According to HSE06 on r2SCAN geometries, an O atom (bonded to 1 In, 2 Ga and 1 Zn; 3.88 Å from the defect) at an O vacancy with one H 2.4 Å away (charge -1; as H on metal; the missing O was bonded to 3 Ga; the metals nearest to the vacant site are Ga at 1.4 Å, Zn at 2.0 Å, Ga at 2.3 Å, Zn at 3.0 Å and Ga at 3.2 Å) in amorphous In-Ga-Zn oxide (In:Ga:Zn = 1:2:1) (remark: such values missed their lab check; a learned potential made the glass; metals trap two of the electrons, and in HSE06 such forms are almost never as stable as charge +1) has a C_Q (e²qQ/h) of ¹⁷O of 1.99 MHz.

At the LAK on r2SCAN geometries level, an O atom (bonded to 3 In; 2.03 Å from the defect) at interstitial H (charge -1; as a hydroxyl; nearest metals In at 2.5 Å, In at 2.5 Å, In at 2.6 Å, In at 2.9 Å and In at 2.9 Å) in indium zinc oxide (amorphous, 5 In per 1 Zn) (remark: such values missed their lab check; a learned potential made the glass; the structure isn't a minimum in HSE06; it may ionize in a larger cell; metals trap two of the electrons, and in HSE06 such forms are almost never as stable as charge +1; includes a lasting rearrangement of the glass) shows a C_Q (e²qQ/h) of ¹⁷O of 4.87 MHz.

According to DFT (r2SCAN), an O atom (bonded to 3 Ga; 3.30 Å from the defect) (the lower in coupling of 2 such) at interstitial H (charge -1; as H on metal; nearest metals Ga at 1.6 Å, Ga at 2.8 Å, Ga at 2.9 Å, Ga at 3.0 Å and Ga at 3.2 Å) in amorphous Ga2O3 (remark: such values missed their lab check; a learned potential made the glass; usually not the lowest form at this charge) has a C_Q (e²qQ/h) of ¹⁷O of 5.32 MHz and an asymmetry ηQ of the quadrupole coupling tensor of 0.21.

According to DFT (r2SCAN), an O atom (bonded to 3 In at 2.02 to 2.16 Å) in amorphous In-Ga-Zn oxide (In:Ga:Zn = 10:1:1) (defect-free, quenched sample 7) (remark: such values missed their lab check; a learned potential made the glass; the sign means little, as η is near 1) has a C_Q (e²qQ/h) of ¹⁷O of 5.07 MHz and an asymmetry ηQ of the quadrupole coupling tensor of 0.96.

At the HSE06 on r2SCAN geometries level, an O atom (bonded to 3 In and 1 Zn; 2.46 Å from the defect) at interstitial H (charge +1; as a hydroxyl; nearest metals Zn at 2.5 Å, In at 2.6 Å, Zn at 2.6 Å, Zn at 2.6 Å and In at 3.0 Å) in indium zinc oxide (amorphous, 1 In per 2 Zn) (remark: such values missed their lab check; a learned potential made the glass; includes a lasting rearrangement of the glass) shows a C_Q (e²qQ/h) of ¹⁷O of -3.16 MHz.

At the HSE06 on r2SCAN geometries level, an O atom (bonded to 2 In and 2 Zn; 2.53 Å from the defect) at an O vacancy holding one H (charge -1; as H on metal; the missing O was bonded to 3 In and 1 Zn; nearest metals Zn at 1.7 Å, In at 1.9 Å, In at 2.7 Å, Zn at 3.1 Å and In at 3.2 Å) in amorphous InGaZnO_x (In/Ga/Zn molar ratio 5/1/6) (remark: such values missed their lab check; a learned potential made the glass; metals trap two of the electrons, and in HSE06 such forms are almost never as stable as charge +1) shows a C_Q (e²qQ/h) of ¹⁷O of 2.29 MHz.

At the HSE06 on r2SCAN geometries level, an O atom (neighbours Zn at 1.95 Å (which has 4 O), Zn at 1.95 Å (4 O), Zn at 2.03 Å (5 O), Zn at 2.29 Å (4 O); 3.33 Å from the defect) at an O vacancy holding one H (charge +1; as H on metal; the missing O was bonded to 1 In and 3 Zn; nearest metals Zn at 2.1 Å, Zn at 2.2 Å, Zn at 2.4 Å, In at 2.4 Å and Zn at 3.1 Å) in indium zinc oxide (amorphous, 1 In per 5 Zn) (remark: such values missed their lab check; a learned potential made the glass) shows a C_Q (e²qQ/h) of ¹⁷O of -3.60 MHz and an asymmetry ηQ of the quadrupole coupling tensor of 0.70.

At the DFT (r2SCAN) level, an O atom (bonded to 1 Ga and 2 Zn at 1.83 to 1.94 Å) in gallium zinc oxide (amorphous, 1 Ga per 2 Zn) (quenched, defect-free, sample ID 3) (remark: such values missed their lab check; a learned potential made the glass) shows a C_Q (e²qQ/h) of ¹⁷O of 4.29 MHz and an asymmetry ηQ of the quadrupole coupling tensor of 0.85.

At the LAK on r2SCAN geometries level, an O atom (bonded to 2 In and 2 Zn; 3.07 Å from the defect) at an O vacancy holding two H (charge 0; as two H on metals; the missing O was bonded to 1 In, 1 Ga and 2 Zn; nearest metals Ga at 1.8 Å, Zn at 2.1 Å, In at 2.4 Å, Zn at 2.6 Å and Ga at 3.3 Å) in amorphous InGaZnO_x (In/Ga/Zn molar ratio 1/1/4) (remark: such values missed their lab check; a learned potential made the glass; the sign means little, as η is near 1) shows a C_Q (e²qQ/h) of ¹⁷O of 2.27 MHz.

At the DFT (r2SCAN) level, an O atom (bonded to 2 Ga and 1 Zn at 1.81 to 1.95 Å) in amorphous Ga-Zn oxide (Ga:Zn = 2:1) (defect-free, quenched sample 4) (remark: such values missed their lab check; a learned potential made the glass) shows a C_Q (e²qQ/h) of ¹⁷O of 6.35 MHz and an asymmetry ηQ of the quadrupole coupling tensor of 0.33.

According to LAK on r2SCAN geometries, an O atom (bonded to 3 In and 1 Ga; 2.99 Å from the defect) at interstitial H (charge +1; as a hydroxyl; nearest metals Ga at 2.5 Å, In at 2.6 Å, In at 2.9 Å, Ga at 3.1 Å and Ga at 3.2 Å) in amorphous In-Ga oxide (In:Ga = 1:1) (remark: such values missed their lab check; a learned potential made the glass) has a C_Q (e²qQ/h) of ¹⁷O of -2.29 MHz.

At the LAK on r2SCAN geometries level, an O atom (bonded to 3 Ga; 3.00 Å from the defect) at an O vacancy (charge 0; the missing O was bonded to 1 In and 2 Ga; nearest metals In at 1.8 Å, Ga at 1.8 Å, Ga at 3.0 Å, Ga at 3.1 Å and Ga at 3.5 Å) in indium gallium oxide (amorphous, 1 In per 5 Ga) (remark: such values missed their lab check; a learned potential made the glass) shows a C_Q (e²qQ/h) of ¹⁷O of 4.03 MHz.